Task: estimate the r2SCAN+D3(BJ)-ATM result for the (100) surface of Ga5As4Sb [I-4] (4.5 Å film) (remark: doubtful).
Answer: workfunction 4.65 eV

Task: estimate the HSE06 result for a (110)-oriented surface of Ti4AgAl5 [#123] (6.0 Å film).
Answer: workfunction 4.18 eV

Q: What does WC give for substitutional gallium on the silicon site in a sheet of SiS2 (silicon(IV) sulfide) (11.1% Ga)?
A: The workfunction is 6.29 eV.

Q: What does PBEsol give for the (110) surface of TaPd2Cu [P4/mmm] (6.0 Å film)?
A: The workfunction is 4.70 eV.

Q: What does PBEsol give for a (001)-oriented surface of Mg5Ga2 (pentamagnesium digallide) [#15] (11.3 Å film)?
A: The workfunction is 3.87 eV.

Task: estimate the optB88-vdW result for a (001)-oriented surface of Hf8Al [#139] (4.3 Å film).
Answer: workfunction 3.39 eV

Q: What does r2SCAN+rVV10 give for a (101)-oriented surface of Ti4FeRh [#123] (8.6 Å film)?
A: The workfunction is 3.38 eV.

Q: What does r2SCAN give for a (101)-oriented surface of Sr3Co2O4Cl2 [#139] (3.8 Å film)?
A: The workfunction is 4.39 eV.

Task: estimate the r2SCAN+SOC result for a (10-10)-oriented surface of VMoSi [#189] (5.7 Å film).
Answer: workfunction 4.82 eV

Task: estimate the PBEsol result for a (11-20)-oriented surface of Ge4C [#166] (5.6 Å film).
Answer: workfunction 4.56 eV

Task: estimate the PBEsol result for a (110) film of Ta4WRu (about 9 Å thick, with Co for the outermost Ru).
Answer: workfunction 4.53 eV

Q: What does PBEsol give for a (10-11) film of AlP3 (about 10 Å thick, with Ge for the outermost Al)?
A: The workfunction is 4.43 eV.

Task: estimate the vdW-DF-cx result for a (11-20)-oriented surface of TiNbMo2N4 [#187] (5.7 Å film).
Answer: workfunction 3.43 eV

Task: estimate the r2SCAN result for the (110) surface of In2GaTe3 [I4/mmm] (12.1 Å film).
Answer: workfunction 4.53 eV

Q: What does rev-vdW-DF2 give for a (010) film of PdNi2P (about 8 Å thick (on the ordered crystal's own axes), with Pt for the outermost Pd)?
A: The workfunction is 5.32 eV.

Q: What does HSE06 give for a (110)-oriented surface of Ir2ZnGa [#123] (8.5 Å film)?
A: The workfunction is 4.90 eV.

Task: estimate the MS0 result for a (10-10) film of La2PdAl6 (about 10 Å thick (on the ordered crystal's own axes), with In for the outermost Al).
Answer: workfunction 3.27 eV

Task: estimate the PBEsol result for a (001)-oriented surface of IrGaGe2 [#63] (11.7 Å film).
Answer: workfunction 4.46 eV

Q: What does PBEsol give for the (101) surface of Ti5RhCo4 [P4/mmm] (11.5 Å film)?
A: The workfunction is 4.10 eV.

Q: What does r2SCAN give for the (10-10) surface of Mg4Pt2PdAu [R-3m] (5.2 Å film)?
A: The workfunction is 3.96 eV.

Task: estimate the rev-vdW-DF2 result for the (100) surface of Ca2Ni2Zn [Immm] (4.1 Å film).
Answer: workfunction 3.30 eV

Q: What does PBEsol give for a (100) film of YZnGa3 (about 8 Å thick, with In for the outermost Ga)?
A: The workfunction is 4.09 eV.

Q: What does HSE06 give for a (100)-oriented surface of Fe7Ir [#139] (10.1 Å film)?
A: The workfunction is 4.79 eV.

Task: estimate the HSE06 result for a (001)-oriented surface of Pd3Ag2Sn [#10] (6.9 Å film).
Answer: workfunction 4.52 eV

Task: estimate the HSE06 result for a (11-20)-oriented surface of TiNbMo4Ru2 [#166] (8.8 Å film).
Answer: workfunction 4.60 eV

Q: What does rVV10 give for a sheet of ordered PtSe1.5Te0.5 [#10] (2 layers)?
A: The workfunction is 5.10 eV.

Q: What does PBEsol give for the (11-20) surface of Sc4PtNi2Au [R-3m] (9.1 Å film)?
A: The workfunction is 3.50 eV.

Q: What does PBEsol give for a (001)-oriented surface of YZn3 [#62] (14.9 Å film)?
A: The workfunction is 3.31 eV.

Q: What does r2SCAN give for a (10-10)-oriented surface of MgGdAg [#189] (6.6 Å film) (remark: not the ground state; doubtful: the cell's symmetry or starting geometry may have kept it from a lower structure)?
A: The workfunction is 3.19 eV.

Q: What does HSE06 give for the (010) surface of Ti2Mo3Si4 [P21/c] (13.2 Å film)?
A: The workfunction is 3.96 eV.

Task: estimate the r2SCAN result for a sheet of PtV2Se6 [#12] (2 layers).
Answer: workfunction 5.61 eV

Q: What does SG4 give for the (110) surface of TaRh4Al5 [P4/mmm] (6.2 Å film)?
A: The workfunction is 4.58 eV.